First-principles data

compound & symmetry & theory & crystal density [g/cc] & nearest-neighbor distance averaged over all atoms [angstrom] & a [angstrom] & unit cell dimension b [angstrom] & lattice parameter c [angstrom] & average distance from the Ni site to its 12 nearest neighbors [angstrom] \\
\hline
VRuNiPt & Pmmm & DFT-r2SCAN & 12.95 & 2.577 & 3.559 & 3.726 & 3.924 & 2.644 \\